According to PBE+D3(BJ), WMoO2S2 (space group P-6m2) has a lattice parameter a of 2.971 angstrom, a lattice constant c of 11.25 angstrom, a D_calc of 7.263 g/cc, an average nearest-neighbour interatomic distance of 2.232 angstrom, a minimum distance from S to its nearest neighbors of 2.377 angstrom and a longest S bond length in the first coordination shell of 2.377 angstrom.